First-principles data

Formula & Symmetry & System & Functional & Remark & Result \\
\hline
InGaZnO$_{4}$ & P2/m & Al$_{Ga}$-V$_{In}$ associate, ordered Ga/Zn rows, defect charge -3, site: In, nearest neighbors: 6 × O at 2.15–2.21 Å & r2SCAN & such values missed their lab check, which had only other elements & initial-state In 3d binding-energy shift from the perfect crystal (one atom 2.8 Å from the defect's centre) -1.11 eV; initial-state In 3d binding-energy shift from the perfect crystal (one atom 2.9 Å from the defect's centre) -1.24 eV; initial-state In 3d binding-energy shift from the perfect crystal (one atom 3.7 Å from the defect's centre) -1.21 eV; initial-state Zn 2p binding-energy shift from the perfect crystal (one atom 4.2 Å from the defect's centre) -0.70 eV; initial-state In 3d binding-energy shift from the perfect crystal (one atom 4.3 Å from the defect's centre) -1.06 eV; initial-state Ga 2p binding-energy shift from the perfect crystal (one atom 4.7 Å from the defect's centre) -0.69 eV \\
bixbyite In$_{2}$O$_{3}$ & Ia-3 & F$_{O}$-N$_{O}$ associate, charge state 0 & r2SCAN & such values missed their lab check, which had only other elements & initial-state In 3d binding-energy shift from the perfect crystal (one atom 1.7 Å from the defect's centre) -0.01 eV; initial-state In 3d binding-energy shift from the perfect crystal (one atom 1.8 Å from the defect's centre) -0.03 eV; initial-state In 3d binding-energy shift from the perfect crystal (mean over 2 atoms 3.1 Å from the defect's centre) -0.21 eV; initial-state In 3d binding-energy shift from the perfect crystal (one atom 3.2 Å from the defect's centre) 0.29 eV; initial-state In 3d binding-energy shift from the perfect crystal (one atom 3.3 Å from the defect's centre) 0.31 eV \\
CuAu-I ordered InGaAs$_{2}$ & - & As$_{Ga}$ defect, q = 0, mostly random alloy modeled by alternating In/Ga (001) layers & r2SCAN & such values missed their lab check, which had only other elements; one k-point can split like atoms by about 0.3 eV & initial-state In 3d binding-energy shift from the perfect crystal (mean over 2 atoms 4.1 Å from the defect's centre) 0.02 eV; initial-state Ga 2p binding-energy shift from the perfect crystal (mean over 2 atoms 4.2 Å from the defect's centre) 0.04 eV; initial-state In 3d binding-energy shift from the perfect crystal (mean over 4 atoms 4.2 Å from the defect's centre, the lower in value of 2 sorts there) 0.01 eV; initial-state In 3d binding-energy shift from the perfect crystal (mean over 2 atoms 4.2 Å from the defect's centre, the higher in value of 2 sorts there) 0.06 eV; initial-state Ga 2p binding-energy shift from the perfect crystal (mean over 2 atoms 4.3 Å from the defect's centre) -0.12 eV \\